First-principles data

1. Ca5Ag4 in P21/c: r²SCAN Ca 3d projected DOS at the Fermi level (states/eV per Ca atom) 0.50, Ag 4d projected DOS at the Fermi level (states/eV per Ag atom) 0.025
2. Nb5Te8 in P312: r2SCAN+rVV10 Nb 4d projected DOS at the Fermi level (states/eV per Nb atom) 0.59, Te 5s projected DOS at the Fermi level (states/eV per Te atom) 0.008, Te 5p projected DOS at the Fermi level (states/eV per Te atom) 0.11
3. MgRh2Bi in I4/mmm: r²SCAN Rh 4d projected DOS at the Fermi level (states/eV per Rh atom) 0.33, Bi 6s projected DOS at the Fermi level (states/eV per Bi atom) 0.026, Bi 6p projected DOS at the Fermi level (states/eV per Bi atom) 0.21
4. ordered YMg₀.₅Zn₀.₅ in No. 123: r²SCAN Y 4d projected DOS at the Fermi level (states/eV per Y atom) 1.54, Zn 3d projected DOS at the Fermi level (states/eV per Zn atom) 0.027
5. PdAl2 in Fm-3m: r²SCAN Pd 4d projected DOS at the Fermi level (states/eV per Pd atom) 0.15, Al 3p projected DOS at the Fermi level (states/eV per Al atom) 0.39
6. intermetallic ScAl₃ in No. 166: r²SCAN Sc 3d projected DOS at the Fermi level (states/eV per Sc atom) 0.48, Al 3p projected DOS at the Fermi level (states/eV per Al atom) 0.17
7. Hf3Ni in Pm-3n: r²SCAN Hf 5d projected DOS at the Fermi level (states/eV per Hf atom) 1.30, Ni 3d projected DOS at the Fermi level (states/eV per Ni atom) 0.48
8. intermetallic Ba₃Pt₈Ag in No. 160: r²SCAN Ba 5d projected DOS at the Fermi level (states/eV per Ba atom) 0.33, Pt 5d projected DOS at the Fermi level (states/eV per Pt atom) 0.58, Ag 4d projected DOS at the Fermi level (states/eV per Ag atom) 0.023
9. Cs2Pa3UO12 in R-3m: r²SCAN Pa 6d projected DOS at the Fermi level (states/eV per Pa atom) 0.013, Pa 5f projected DOS at the Fermi level (states/eV per Pa atom) 0.23, U 6d projected DOS at the Fermi level (states/eV per U atom) 0.006, U 5f projected DOS at the Fermi level (states/eV per U atom) 0.27, O 2p projected DOS at the Fermi level (states/eV per O atom) 0.65
10. LaHfZrN₃ (lanthanum hafnium zirconium nitride) in No. 11: r²SCAN La 5d projected DOS at the Fermi level (states/eV per La atom) 0.32, La 4f projected DOS at the Fermi level (states/eV per La atom) 0.13, Hf 5d projected DOS at the Fermi level (states/eV per Hf atom) 0.63, Zr 4d projected DOS at the Fermi level (states/eV per Zr atom) 0.45, N 2p projected DOS at the Fermi level (states/eV per N atom) 0.10
11. ordered Hf₀.₅Zr₀.₅Ni in No. 38: r²SCAN Hf 5d projected DOS at the Fermi level (states/eV per Hf atom) 0.55, Zr 4d projected DOS at the Fermi level (states/eV per Zr atom) 0.63, Ni 3d projected DOS at the Fermi level (states/eV per Ni atom) 0.20
12. Ni5Zn in Cmmm: r²SCAN Ni 3d projected DOS at the Fermi level (states/eV per Ni atom) 1.02, Zn 3d projected DOS at the Fermi level (states/eV per Zn atom) 0.020